Simulation summary

wolframite-type WMgO4, Mg-site Au, site fraction 1/4
functional: DFT (r2SCAN)
substitution energy: 8.11 eV

Ti3TaGe2Si6 (C222)
functional: hybrid DFT (HSE06)
DOS within ~0.4 eV of E_F: 0.211 states/eV per atom

Pb6Se5Te (C2/m), neutral Se-on-Pb antisite (site 1 of 2), 36-atom cell, chemical potentials of the pure elements
functional: DFT (r2SCAN)
remark: doubtful
E_f: 2.17 eV

WSTe, neutral Te vacancy defect in a sheet, 48 atoms/cell
functional: DFT (LDA)
calculated maximum gap around the Fermi energy: 0.811 eV
calculated electronic gap between occupied and empty levels: 0.811 eV

NiAu4Cu3 (Pmmm), neutral Ni vacancy, 32-atom cell, from the pure elements
functional: hybrid DFT (HSE06)
remark: doubtful: it includes the strain energy of another functional's geometry
E_f: 0.10 eV

Ga6In2Se7S (P3m1), neutral Ga-on-In antisite (site 1 of 2), 48 atoms/cell
functional: r²SCAN+D3(BJ)
mean outward displacement of first-shell atoms from the defect site: -0.149 Å
maximum host-atom displacement Δr_max: 0.177 Å

Rb4SSe (P4/mmm), (101) surface, 4.5 Å film
functional: hybrid DFT (HSE06)
calculated band-gap energy: 2.31 eV

NiPS (P21/c), (010) slab, film thickness 10.9 Å
functional: HISS
remark: doubtful: it includes the strain energy of another functional's geometry
surface energy: 0.22 J m⁻²

BaSr4Zn (P4/mmm), (101) surface, 11.6 Å film
functional: DFT-PBEsol
surface energy: 0.50 J m⁻²

RhMg4Ca (Pmma), neutral Mg-on-Rh antisite, 24 atoms/cell
functional: HISS
DOS within ~0.4 eV of E_F: 0.444 states/eV per atom

Pd7Fe5 (C2/m), (100) slab, film thickness 19.8 Å
functional: r²SCAN+rVV10
remark: doubtful: it includes the strain energy of another functional's geometry
surface energy: 2.49 J m⁻²

Ni2GaO4 (I41/amd)
functional: hybrid DFT (HSE06)
max. atomic spin moment m_s: 1.475 μ_B